- tetragonal sodium lithium chloride NaLiCl2 (#123): PBEsol Voigt–Reuss–Hill shear modulus 18.24 GPa, Hill Young's modulus E_H 45.42 GPa, elastic constant C11 53.02 GPa, elastic constant C12 21.53 GPa, elastic constant C13 14.58 GPa
- hexagonal Mg2PCl (#187): PET-OMat-S (machine-learned potential) Voigt–Reuss–Hill shear modulus 16.14 GPa, Hill Young's modulus E_H 43.67 GPa, Voigt-Reuss-Hill Poisson ratio ν_VRH 0.353
- tetragonal yttrium indium nitride YInN2 (#123): PBEsol Voigt–Reuss–Hill shear modulus 106.9 GPa, Hill Young's modulus E_H 263.3 GPa, elastic constant C11 314.6 GPa, elastic constant C12 78.36 GPa, elastic constant C13 95.82 GPa, elastic constant C33 301.2 GPa
- GaAl2AsSb2 (Pm): PET-OMat-S (machine-learned potential) Voigt–Reuss–Hill shear modulus 30.94 GPa, Hill Young's modulus E_H 77.32 GPa, Voigt-Reuss-Hill Poisson ratio ν_VRH 0.249, estimated Vickers hardness (empirical correlation) 4.672 GPa, v_L (polycrystal) 4.595 km s⁻¹, v_t (polycrystal) 2.655 km s⁻¹